{"formula": "ceria (CeO2)", "sg": "Fm-3m", "case": "P on O's site", "xc": "r2SCAN with HSE06 band edges", "remark": "a further charge may be stable; this method missed its lab check", "q_min (lowest stable charge state) [e]": -1}
{"formula": "FeSi-type RuSi", "sg": "P213", "case": "interstitial As", "xc": "r2SCAN with HSE06 band edges", "remark": "a lower state may be missing; this method missed its lab check", "q_min (lowest stable charge state) [e]": 0.00}
{"formula": "ordered Ge0.25Si0.75", "sg": "P-4m2", "case": "Cd substituting for Si (Cd_Si), chemically ordered alloy, 2g lattice site, coordination shell of 2 Si and 2 Ge with mean radius 2.38 Å", "xc": "r2SCAN with HSE06 band edges", "remark": "a charge may not be stable; a further charge may be stable; this method missed its lab check", "q_min (lowest stable charge state) [e]": -2}
{"formula": "monoclinic arsenic triselenide", "case": "Hf substituting for As (Hf_As), Wyckoff position 4e, coordinated by 3 Se at 2.42 Å on average", "xc": "DD-RSH-CAM", "remark": "a charge may not be stable; this method missed its lab check", "q_min (lowest stable charge state) [e]": -3}
{"formula": "CdI2-type hafnium disulfide", "case": "As interstitial (As_i)", "xc": "hybrid DFT (HSE06)", "remark": "a lower state may be missing; a further charge may be stable; this method missed its lab check", "q_min (lowest stable charge state) [e]": -1}
{"formula": "zinc-blende Ge0.5Si0.5", "sg": "F-43m", "case": "Re substituting for Si (Re_Si)", "xc": "DD-RSH-CAM", "q_min (lowest stable charge state) [e]": -1}
{"formula": "3R-molybdenum disulfide", "sg": "R3m", "case": "Ni substituting for Mo (Ni_Mo)", "xc": "DD-RSH-CAM", "remark": "a charge may not be stable; this method missed its lab check", "q_min (lowest stable charge state) [e]": -3}
{"formula": "monoclinic zirconia", "case": "F interstitial (F_i)", "xc": "r2SCAN with HSE06 band edges", "remark": "a lower state may be missing; a further charge may be stable", "q_min (lowest stable charge state) [e]": -1}
{"formula": "tetragonal BaTiO3", "sg": "P4mm", "case": "interstitial P", "xc": "hybrid DFT (HSE06)", "remark": "the perfect host is probably unstable at 0 K; a lower state may be missing; a charge may not be stable; a further charge may be stable; this method missed its lab check", "q_min (lowest stable charge state) [e]": -1}
{"formula": "cuprite cuprous oxide", "case": "W substituting for Cu (W_Cu)", "xc": "hybrid DFT (HSE06)", "q_min (lowest stable charge state) [e]": -1}
{"formula": "2H-MoSe2", "sg": "P63/mmc", "case": "Sn on Mo's site", "xc": "hybrid DFT (HSE06)", "q_min (lowest stable charge state) [e]": -2}
{"formula": "ScAl7N8", "sg": "Cm", "case": "Ag on Sc's site, an ordered alloy", "xc": "hybrid DFT (HSE06)", "q_min (lowest stable charge state) [e]": -2}
{"formula": "indium gallium zinc oxide", "sg": "R3m", "case": "P substituting for O (P_O), substitutional site 3a, coordination number 3 with Ga ligands, mean bond length at the site 1.91 Å", "xc": "hybrid DFT (HSE06)", "remark": "a lower state may be missing; a further charge may be stable; a charge may not be stable; not checked against measurements", "q_min (lowest stable charge state) [e]": -1}
{"formula": "GaAl7N8", "sg": "Cm", "case": "interstitial W, an ordered alloy", "xc": "DD-RSH-CAM", "remark": "a lower state may be missing; a charge may not be stable; a further charge may be stable; this method missed its lab check", "q_min (lowest stable charge state) [e]": -2}
{"formula": "rutile magnesium fluoride", "case": "W substituting for Mg (W_Mg)", "xc": "r2SCAN with HSE06 band edges", "remark": "a charge may not be stable; a further charge may be stable", "q_min (lowest stable charge state) [e]": -2}
{"formula": "alpha-GeTe", "sg": "R3m", "case": "interstitial Cr", "xc": "hybrid DFT (HSE06)", "remark": "a lower state may be missing; a further charge may be stable; this method missed its lab check", "q_min (lowest stable charge state) [e]": 0.00}
{"formula": "2H-molybdenum ditelluride", "case": "Sb substituting for Mo (Sb_Mo)", "xc": "r2SCAN+rVV10 with HSE06 band edges", "remark": "a charge may not be stable; this method missed its lab check", "q_min (lowest stable charge state) [e]": -2}
{"formula": "HfZrO4", "sg": "P-1", "case": "Ge on Hf's site, an ordered alloy", "xc": "DD-RSH-CAM", "q_min (lowest stable charge state) [e]": -2}
{"formula": "hexagonal indium nitride", "case": "F interstitial (F_i)", "xc": "hybrid DFT (HSE06)", "remark": "a lower state may be missing; this method missed its lab check", "q_min (lowest stable charge state) [e]": -1}
{"formula": "B-Ta2O5", "sg": "C2/c", "case": "interstitial Pt", "xc": "hybrid DFT (HSE06)", "remark": "a lower state may be missing; a further charge may be stable; this method missed its lab check", "q_min (lowest stable charge state) [e]": 0.00}
{"formula": "gallium antimonide-I", "case": "Hf substituting for Ga (Hf_Ga)", "xc": "r2SCAN+rVV10 with HSE06 band edges", "remark": "a charge may not be stable; this method missed its lab check", "q_min (lowest stable charge state) [e]": -1}
{"formula": "2H-tungsten disulfide", "sg": "P6_3/mmc", "case": "La substituting for W (La_W)", "xc": "DD-RSH-CAM", "remark": "a charge may not be stable; this method missed its lab check", "q_min (lowest stable charge state) [e]": -3}
{"formula": "wurtzite CdS", "sg": "P63mc", "case": "As on Cd's site", "xc": "r2SCAN+rVV10 with HSE06 band edges", "q_min (lowest stable charge state) [e]": 0.00}
{"formula": "α-gallium oxide", "sg": "R-3c", "case": "Al substituting for Ga (Al_Ga)", "xc": "hybrid DFT (HSE06)", "q_min (lowest stable charge state) [e]": 0.00}